First-principles data

Formula	System	Functional	Remark	Result
O vacancy decorated with NH near the interface of amorphous SiO2 on amorphous InGaZnO4	d_int = 1.2 Å (in a-InGaZnO4, from interface #2)	HISS	one site in one model; not checked against measurements	binding energy (positive if bound) relative to a free NH radical (charge +1 before and after) 3.23 eV; binding energy (positive if bound) relative to a free NH radical (charge 0 before and after) 4.62 eV; binding energy (positive if bound) relative to a free NH radical (Fermi level at the CBM of amorphous InGaZnO4) 4.62 eV
O vacancy decorated with NH near the interface of amorphous HfO2 on amorphous In2O3	d_int = 1.0 Å (in a-HfO2, from interface #1)	hybrid DFT (HSE06)	one site in one model; a lower structure may be missing; the passivant doesn't stay bonded at the defect; its depth differs with its charge; not checked against measurements	binding energy (positive if bound) relative to a free NH radical (Fermi level at the VBM of amorphous In2O3) 5.28 eV; binding energy (positive if bound) relative to a free NH radical (Fermi level at mid-gap of amorphous In2O3) 3.24 eV